DFT results

The complex formed by Ti on the Hf site and Sn on the Hf site in monoclinic HfO2 (charge -1, spin 1/2, about C1 symmetry, nucleus: Hf with 7 O at 2.05 to 2.25 Å, 3.38 Å from the atom with the most spin) was studied in HSE06, where its net unpaired spin inside the atomic Voronoi polyhedron equals 0.003 electrons and its d-projected spin magnetization within the atom's PAW sphere equals 0.002 electrons. Within r2SCAN on HSE06 geometries, Tc on the Zr site in monoclinic ZrO2 (charge -3, spin 1, about C1 symmetry, nucleus: Zr with 7 O at 2.13 to 2.30 Å and 1 Tc at 2.71 Å, 2.71 Å from the atom with the most spin) (remark: this charge is never the stable one; the ground state is unsure) is found to have a net unpaired spin inside the atomic Voronoi polyhedron of -0.081 electrons. The complex formed by a Co interstitial defect and Ga at a substitutional site in Si (charge 0, spin 1, about C3v symmetry, nucleus: Si with 4 Si at 2.34 to 2.39 Å and 1 Co at 2.45 Å, 2.45 Å from the atom with the most spin, mean of 3 alike) was studied in PBEsol on HSE06 geometries, where its net unpaired spin inside the atomic Voronoi polyhedron equals 0.026 electrons. Within r2SCAN on HSE06 geometries, C on Si's site next to interstitial C in 4H-SiC (space group P63mc) (4H polytype, charge -1, spin 1/2, on the quasi-cubic site of Si, about Cs symmetry, nucleus: C with 3 C at 1.43 to 1.54 Å, part of the defect and with the most spin) is found to have a net unpaired spin inside the atomic Voronoi polyhedron of 0.580 electrons. The complex formed by a H interstitial defect and Ti on the Hf site in ordered Hf0.5Zr0.5O2 (space group Pc, No. 7) (polar orthorhombic phase, Hf and Zr in alternate (001) planes, charge -2, spin 1/2, about C1 symmetry, nucleus: Zr with 7 O at 2.05 to 2.25 Å, 3.42 Å from the atom with the most spin) was studied in PBEsol on HSE06 geometries, where its net unpaired spin inside the atomic Voronoi polyhedron equals 0.008 electrons. Rh on the Al site in alpha-Al2O3 (charge -1, spin 1/2, about C1 symmetry, nucleus: O with 4 Al at 1.81 to 2.01 Å, 4.27 Å from the atom with the most spin) was studied in r2SCAN on HSE06 geometries, where its net unpaired spin inside the atomic Voronoi polyhedron equals 0.004 electrons. Within HSE06, the complex formed by a Ge vacancy and As at a substitutional site in Ge (at the measured lattice, charge -2, spin 1/2, about Cs symmetry, nucleus: Ge with 4 Ge at 2.45 to 2.46 Å, 4.28 Å from the atom with the most spin, mean of 2 alike) (remark: probably depends on the cell's size; sensitive to the k-mesh) is found to have a net unpaired spin inside the atomic Voronoi polyhedron of 0.019 electrons, a s-orbital spin population in the atom's PAW sphere of 0.002 electrons and an atomic p spin population ρp (PAW sphere) of 0.011 electrons.